Calculated properties

r2SCAN+rVV10 run on orthorhombic NaO6Ti2Tm (#31) finished: hydrostatic piezoelectric charge coefficient = 10.0 pC/N, minimum principal strain per unit electric field along the polar axis = -1.7 pC/N, largest shear component of the piezoelectric tensor dij = 85.5 pC/N, maximum thickness-shear mode (TSM) coupling k² = 37.3 %
r2SCAN+rVV10 run on monoclinic ErP2Se6Tl (#4) finished: hydrostatic piezoelectric charge coefficient = 2.8 pC/N, minimum principal strain per unit electric field along the polar axis = -3.6 pC/N, largest shear component of the piezoelectric tensor dij = 7.7 pC/N, maximum thickness-shear mode (TSM) coupling k² = 0.5 %
r2SCAN run on trigonal AsHMgSr (#156) finished: hydrostatic piezoelectric charge coefficient = 46.6 pC/N, minimum principal strain per unit electric field along the polar axis = -12.1 pC/N, maximum shear piezoelectric coefficient over all crystal orientations = 71.5 pC/N, maximum thickness-shear mode (TSM) coupling k² = 38.2 %
r2SCAN run on tetragonal Li3S4V (#121) finished: hydrostatic piezoelectric charge coefficient = 0.0 pC/N, largest shear component of the piezoelectric tensor dij = 27.3 pC/N, maximum thickness-shear mode (TSM) coupling k² = 6.1 %
r2SCAN run on orthorhombic HLi2O4P (#31) finished: hydrostatic piezoelectric charge coefficient = 10.6 pC/N, minimum principal strain per unit electric field along the polar axis = -6.7 pC/N, largest shear component of the piezoelectric tensor dij = 22.6 pC/N, maximum thickness-shear mode (TSM) coupling k² = 17.8 %
r2SCAN run on cubic Ac2Ge3O9 (#197) finished: hydrostatic piezoelectric charge coefficient = 0.0 pC/N, largest shear component of the piezoelectric tensor dij = 10.9 pC/N, maximum thickness-shear mode (TSM) coupling k² = 6.2 %
r2SCAN run on Na3Dy2(BO3)3 (C2) finished: hydrostatic piezoelectric charge coefficient = 1.2 pC/N, minimum principal strain per unit electric field along the polar axis = -0.5 pC/N, largest shear component of the piezoelectric tensor dij = 10.9 pC/N, maximum thickness-shear mode (TSM) coupling k² = 4.5 %
r2SCAN run on tetragonal Na2O11Si4Ti (#79) finished: hydrostatic piezoelectric charge coefficient = 3.8 pC/N, minimum principal strain per unit electric field along the polar axis = -0.4 pC/N, largest shear component of the piezoelectric tensor dij = 3.9 pC/N, maximum thickness-shear mode (TSM) coupling k² = 1.1 %
r2SCAN run on trigonal BaGeO6Te (#149) finished: hydrostatic piezoelectric charge coefficient = 0.0 pC/N, largest shear component of the piezoelectric tensor dij = 3.0 pC/N, maximum thickness-shear mode (TSM) coupling k² = 0.2 %
r2SCAN run on orthorhombic Ac3AlS6 (#36) finished: hydrostatic piezoelectric charge coefficient = 2.6 pC/N, minimum principal strain per unit electric field along the polar axis = 0.1 pC/N, largest shear component of the piezoelectric tensor dij = 3.7 pC/N, maximum thickness-shear mode (TSM) coupling k² = 0.3 %
r2SCAN run on orthorhombic BeF4Sn (#20) finished: hydrostatic piezoelectric charge coefficient = 0.0 pC/N, largest shear component of the piezoelectric tensor dij = 8.6 pC/N, maximum thickness-shear mode (TSM) coupling k² = 1.2 %
r2SCAN run on tetragonal BiO8V2Y (#82) finished: hydrostatic piezoelectric charge coefficient = 0.0 pC/N, largest shear component of the piezoelectric tensor dij = 15.4 pC/N, maximum thickness-shear mode (TSM) coupling k² = 1.4 %
r2SCAN run on rhombohedral perovskite AlBiO3 finished: hydrostatic piezoelectric charge coefficient = 26.9 pC/N, minimum principal strain per unit electric field along the polar axis = 4.6 pC/N, largest shear component of the piezoelectric tensor dij = 137.9 pC/N, maximum thickness-shear mode (TSM) coupling k² = 48.4 %
r2SCAN run on Sm3BiO7 (Amm2) finished: hydrostatic piezoelectric charge coefficient = 42.3 pC/N, minimum principal strain per unit electric field along the polar axis = -27.3 pC/N, largest shear component of the piezoelectric tensor dij = 75.1 pC/N, maximum thickness-shear mode (TSM) coupling k² = 36.9 %
r2SCAN run on SeO2 (Pmc21) finished: hydrostatic piezoelectric charge coefficient = 26.1 pC/N, minimum principal strain per unit electric field along the polar axis = 1.7 pC/N, largest shear component of the piezoelectric tensor dij = 96.8 pC/N, maximum thickness-shear mode (TSM) coupling k² = 34.5 %
r2SCAN run on monoclinic CdNa2S4Sn (#7) finished: hydrostatic piezoelectric charge coefficient = 5.5 pC/N, largest shear component of the piezoelectric tensor dij = 44.0 pC/N, maximum thickness-shear mode (TSM) coupling k² = 19.3 %
r2SCAN+rVV10 run on orthorhombic ordered Na0.25Li0.75I (#31) finished: hydrostatic piezoelectric charge coefficient = 0.5 pC/N, minimum principal strain per unit electric field along the polar axis = -16.2 pC/N, largest shear component of the piezoelectric tensor dij = 41.9 pC/N, maximum thickness-shear mode (TSM) coupling k² = 15.2 %
r2SCAN run on HfTiO4 (Cmm2) finished: hydrostatic piezoelectric charge coefficient = 12.4 pC/N, minimum principal strain per unit electric field along the polar axis = -6.1 pC/N, largest shear component of the piezoelectric tensor dij = 15.8 pC/N, maximum thickness-shear mode (TSM) coupling k² = 7.0 %
r2SCAN run on δ-AlHO2 (#31) finished: hydrostatic piezoelectric charge coefficient = 7.0 pC/N, minimum principal strain per unit electric field along the polar axis = -2.1 pC/N, largest shear component of the piezoelectric tensor dij = 6.6 pC/N, maximum thickness-shear mode (TSM) coupling k² = 7.4 %
r2SCAN run on cubic Al3ClK4O12Si3 (#218) finished: hydrostatic piezoelectric charge coefficient = 0.0 pC/N, largest shear component of the piezoelectric tensor dij = 0.2 pC/N, maximum thickness-shear mode (TSM) coupling k² = 0.0 %
r2SCAN run on ferroelectric LiNbO3 finished: hydrostatic piezoelectric charge coefficient = 6.7 pC/N, minimum principal strain per unit electric field along the polar axis = -0.3 pC/N, largest shear component of the piezoelectric tensor dij = 85.0 pC/N, maximum thickness-shear mode (TSM) coupling k² = 51.9 %
r2SCAN run on Na4Ga3Ge3O12Cl (P-43n) finished: hydrostatic piezoelectric charge coefficient = 0.0 pC/N, largest shear component of the piezoelectric tensor dij = 6.8 pC/N, maximum thickness-shear mode (TSM) coupling k² = 2.5 %
r2SCAN run on trigonal AlHSiSr (#156) finished: hydrostatic piezoelectric charge coefficient = 8.1 pC/N, minimum principal strain per unit electric field along the polar axis = -0.4 pC/N, largest shear component of the piezoelectric tensor dij = 8.7 pC/N, maximum thickness-shear mode (TSM) coupling k² = 2.3 %
r2SCAN run on monoclinic NbO5V (#9) finished: hydrostatic piezoelectric charge coefficient = 9.9 pC/N, largest shear component of the piezoelectric tensor dij = 27.6 pC/N, maximum thickness-shear mode (TSM) coupling k² = 12.2 %
r2SCAN run on orthorhombic ordered Zr0.5Ti0.5O2 (#35) finished: hydrostatic piezoelectric charge coefficient = 11.9 pC/N, minimum principal strain per unit electric field along the polar axis = -5.7 pC/N, largest shear component of the piezoelectric tensor dij = 23.8 pC/N, maximum thickness-shear mode (TSM) coupling k² = 8.2 %
r2SCAN run on orthorhombic ClLiMgS (#31) finished: hydrostatic piezoelectric charge coefficient = 1.5 pC/N, minimum principal strain per unit electric field along the polar axis = -7.2 pC/N, largest shear component of the piezoelectric tensor dij = 19.6 pC/N, maximum thickness-shear mode (TSM) coupling k² = 11.0 %
r2SCAN run on rhombohedral BeO3Ti (#161) finished: hydrostatic piezoelectric charge coefficient = 42.7 pC/N, minimum principal strain per unit electric field along the polar axis = 6.9 pC/N, largest shear component of the piezoelectric tensor dij = 32.3 pC/N, maximum thickness-shear mode (TSM) coupling k² = 14.2 %
r2SCAN+rVV10 run on orthorhombic Ba2HfO7W (#40) finished: hydrostatic piezoelectric charge coefficient = 4.9 pC/N, minimum principal strain per unit electric field along the polar axis = -2.8 pC/N, largest shear component of the piezoelectric tensor dij = 9.2 pC/N, maximum thickness-shear mode (TSM) coupling k² = 3.1 %
r2SCAN run on trigonal AsBa3Ga3O14Si2 (#150) finished: hydrostatic piezoelectric charge coefficient = 0.0 pC/N, largest shear component of the piezoelectric tensor dij = 10.7 pC/N, maximum thickness-shear mode (TSM) coupling k² = 5.2 %
r2SCAN run on tetragonal AlGaNa2O8Si2 (#81) finished: hydrostatic piezoelectric charge coefficient = 0.0 pC/N, largest shear component of the piezoelectric tensor dij = 18.5 pC/N, maximum thickness-shear mode (TSM) coupling k² = 9.9 %
r2SCAN run on NaAlSiS4 (I222) finished: hydrostatic piezoelectric charge coefficient = 0.0 pC/N, largest shear component of the piezoelectric tensor dij = 25.4 pC/N, maximum thickness-shear mode (TSM) coupling k² = 7.9 %
r2SCAN run on hexagonal Ca2H3O6Sb (#185) finished: hydrostatic piezoelectric charge coefficient = 17.5 pC/N, minimum principal strain per unit electric field along the polar axis = 1.0 pC/N, largest shear component of the piezoelectric tensor dij = 10.2 pC/N, maximum thickness-shear mode (TSM) coupling k² = 13.2 %